a-InGaZnO4 functionalized with OH at 6.9 groups/nm², Cl atom (bonded to Ta; Cl-Ta 2.29 Å; one of 2 alike) of intact adsorbed TaCl5, coverage 0.86 × 10¹⁴ cm⁻² by r2SCAN ΔSCF on r2SCAN+rVV10 geometries (remark: not checked against measurements; one small patch, and a learned potential made the glass; the surface is metastable, as it has a lower form; at best metastable, as a reacted form is lower; a bond of the surface opens) → core-level Cl 2p3/2 binding-energy shift (relative to Cl bonded to Ta in gaseous TaCl5, 2.32 Å from its heavy neighbour) -1.58 eV, initial-state part of the Cl 2p3/2 shift (relative to Cl bonded to Ta in gaseous TaCl5, 2.32 Å from its heavy neighbour) -0.74 eV, final-state (screening) part of the Cl 2p3/2 shift (relative to Cl bonded to Ta in gaseous TaCl5, 2.32 Å from its heavy neighbour) -0.84 eV